Calculated properties

At the r2SCAN+SOC level, the (10$\bar{1}$0) Au$_{2}$Ag$_{7}$ surface in #189 (6.9 Å film) (remark: doubtful) shows a vacuum work function of 4.68 eV.

At the r2SCAN meta-GGA level, the (10$\bar{1}$0) TaMoSi surface in #189 (11.9 Å film) shows a vacuum work function of 4.47 eV.